{"compound": "Mg-doped InAlP2 (P-4m2, 1.4×10²¹ cm⁻³, 12.5% of Al sites substituted)", "system": "ordered alloy, periodically repeated neutral dopants, lattice constants fixed at the undoped r2SCAN values, no SOC", "method": "LAK on r2SCAN geometries", "remark": "the same calculation in HSE06 missed its lab check", "optical effective mass (undoped host with as many holes in rigid bands) [m_e]": 0.733, "unscreened plasma energy (undoped host with as many holes in rigid bands) [eV]": 1.60}
{"compound": "2H-WSe2 (P63/mmc) with Cl on 1.56% of the Se sites (5.0×10²⁰ cm⁻³)", "system": "bulk layered crystal, periodic array of neutral dopants, at the undoped r2SCAN+rVV10 lattice, no spin-orbit coupling", "method": "r2SCAN on r2SCAN+rVV10 geometries", "remark": "the same calculation in HSE06 missed its lab check", "optical effective mass (undoped host with as many electrons in rigid bands) [m_e]": 0.563, "unscreened plasma energy (undoped host with as many electrons in rigid bands) [eV]": 1.11}